Computed values

[r2SCAN on HSE06 geometries] wurtzite gallium mononitride, N_i–B_Ga complex, charge +1, spin 1, about Cs symmetry, nucleus: Ga with 4 N at 1.89 to 2.12 Å, 2.12 Å from the atom with the most spin (remark: the isotropic part lacks core polarization; in a test radical the isotropic part was over 25% off the all-electron value): ⁶⁹Ga isotropic hyperfine coupling = 7.65 MHz, axial hyperfine coupling constant b of ⁶⁹Ga (with A∥ = a + 2b) = 3.38 MHz
[PBEsol on HSE06 geometries] beta-gallium sesquioxide, C_i, charge +3, spin 1/2, about Cs symmetry, nucleus: Ga with 6 O at 1.92 to 2.10 Å, 4.59 Å from the atom with the most spin (remark: this charge is never the stable one; the isotropic part lacks core polarization): ⁶⁹Ga isotropic hyperfine coupling = 49.0 MHz, axial hyperfine coupling constant b of ⁶⁹Ga (with A∥ = a + 2b) = 1.00 MHz